[MACE-MPA-0 (machine-learned potential)] SbB7P6As2 (P3m1): energy of formation = -0.24 eV per atom
[DFT (LDA)] Na2Hg2GeSn (P-6m2, hexagonal): energy of formation = -0.27 eV per atom